DFT results

At the r²SCAN level, PdPtGe2 in Pmn21 shows a zz component of the Pt electric-field-gradient tensor in its principal axis system of 7.53 ×10²¹ V/m² and an EFG asymmetry parameter η at the Pt site of 0.18. At the r²SCAN+rVV10 level, C10H6Br4Cl2HgN2 in P-4b2, no. 117 shows a zz component of the Hg electric-field-gradient tensor in its principal axis system of -12.6 ×10²¹ V/m², an EFG asymmetry parameter η at the Hg site of 0.22, an unsigned quadrupole coupling constant (QCC) of Hg of 118 MHz, a highest ν_NQR(Hg) of 59.4 MHz and an EFG asymmetry parameter η at the N site of 0.25.